PET-MAD-S 1.6 (machine-learned potential) gives Ga2ZnIr2Mg in P-3m1 a bulk modulus B_0 of 145 GPa. r²SCAN+SOC predicts that Cu3V in Pm-3m has an electronic DOS in a window of about ±0.2 eV centered on the Fermi energy of 0.508 states/eV per atom, a largest atomic spin magnetic moment of 2.353 μB and a maximum absolute local orbital moment of 0.012 μB. HSE06 hybrid DFT predicts that NiPtW in I4mm has an electronic DOS in a window of about ±0.2 eV centered on the Fermi energy of 0.577 states/eV per atom and an average Fermi velocity of 5.758 10⁵ m/s. BEEF-vdW gives SnSiGe5C in Cm a V/N of 22 A^3/atom. r²SCAN+SOC predicts that SnCuHf in P63mc (-1% uniaxial strain along [1-100]) has an electronic DOS in a window of about ±0.2 eV centered on the Fermi energy of 0.355 states/eV per atom. HSE06 hybrid DFT gives In2BN2As in P3m1 a computed energy band gap of 0.0 eV. HSE06 hybrid DFT predicts that Ti4Si3GeTe4 in I-42m (remark: doubtful: it includes the strain energy of another functional's geometry) has a formation energy referenced to the P4/nmm phases of TiGeTe and TiSiTe of 5.097 meV/atom. SOGGA11-X gives B3 MgSe a computed energy band gap of 5.6 eV. Measurements on MgSe (F-43m) find a band gap of 4.05 eV (zinc blende, 300 K). HSE06 hybrid DFT gives La3CuGeSe7 in P63 a computed energy band gap of 2.2 eV. In the lab, it shows a band gap of 2.0 eV (hexagonal, approximate value). HSE06 hybrid DFT gives AlTa2C in R3m (remark: without LO-TO splitting) a maximum zone-center phonon frequency (no LO-TO splitting) of 690 cm-1. HSE06 hybrid DFT predicts that MoTa2 in Cmcm has an electronic DOS in a window of about ±0.2 eV centered on the Fermi energy of 0.628 states/eV per atom. BEEF-vdW predicts that Ba2SeH2 in P-3m1 has a computed direct gap E_g,dir of 2.583 eV. r2SCAN meta-GGA predicts that BiCdRbI6 in P312 (at 3 GPa) has a V/N of 40 A^3/atom. HSE12s predicts that Th2NiMgN4 in Pmm2 has a V/N of 15 A^3/atom. PET-OMAD-S+D3(BJ) (machine-learned potential) predicts that AlGa3P2Sb2 in C2 has a bulk modulus B_0 of 68 GPa. DD-r²SCANH gives Al2CdZnCl8 in P1 a computed energy band gap of 5.6 eV.